Computed values

With PBEsol+D3(BJ), we obtain for the (100) face of RbNaSe in No. 129 (thickness t = 12.0 Å) (remark: doubtful: it includes the strain energy of another functional's geometry) a surface energy σ of 0.54 J/m².

Calculations on a neutral Se vacancy (site 2 of 3) in Pb7Se6Te in No. 166 (relative to the pure elements, supercell of 42 atoms) with r2SCAN+rVV10 (remark: doubtful: it includes the strain energy of another functional's geometry) yield an E_f of 2.72 eV.

Calculations on the (0001) face of Ti4Al3 in No. 176 (thickness t = 4.5 Å) with SG4 yield a density of states N(E) averaged over approximately EF ± 0.2 eV of 1.652 states/eV per atom.

With PBEsol, we obtain for the (11-20) face of HfZrCS in No. 160 (thickness t = 6.7 Å) a density of states N(E) averaged over approximately EF ± 0.2 eV of 0.476 states/eV per atom.

Calculations on the (0001) face of W3Mo2 in No. 166 (thickness t = 4.5 Å) with PBEsol+DMFT yield a highest long-lived on-site d-electron moment in the paramagnetic (PM) phase of 0.048 Bohr magnetons and a maximum instantaneous local moment of a d shell of 1.717 Bohr magnetons.

With PBEsol, we obtain for a (0001) slab of Pd3Ni (about 9 Å thick, with platinum in place of the outermost palladium) a ⟨dNN⟩ of 2.652 Å, a height difference Δz between the highest and lowest atoms of 6.628 Å and a distance from a substituent to the closest unsubstituted atom of the slab of 2.653 Å.

Calculations on a neutral Y vacancy (next to 5 Al, 6 Y and 4 Zn) in Y3Zn2Al3 in No. 63 (simulation box of 48 atoms) with PBEsol yield a density of states N(E) averaged over approximately EF ± 0.4 eV of 0.661 states/eV per atom.

With HSE06, we obtain for the (100) face of InGaSSe in No. 31 (thickness t = 3.9 Å) a calculated Eg of 1.79 eV.

With HSE06, we obtain for a substitutional Nb impurity at the Pt site in B20 PtAl (1 in every 16 substituted) a density of states N(E) averaged over approximately EF ± 0.4 eV of 0.254 states/eV per atom.

Calculations on a substitutional Ge impurity at the Sb site (site 1 of 3) in Ga7P2As2Sb3 in No. 8 (1 in every 9 substituted) with PBEsol yield an energy of substitution of 0.11 eV.

With r2SCAN, we obtain for the (11-20) face of CsSrSbBr6 in No. 149 (thickness t = 15.2 Å) (remark: doubtful: the cells may differ in a second way, such as a distortion that only some of them made, so their differences needn't come from the stated change) a conduction band minimum below the vacuum level of 3.51 eV.

With PBEsol, we obtain for Li2ZnHfS4 in No. 111 a Hill shear modulus of 14.23 GPa, an E_VRH of 38.53 GPa, an elastic constant C11 of 59.96 GPa, an elastic constant C12 of 42.83 GPa, an elastic constant C13 of 34.94 GPa and an elastic constant C33 of 52.62 GPa.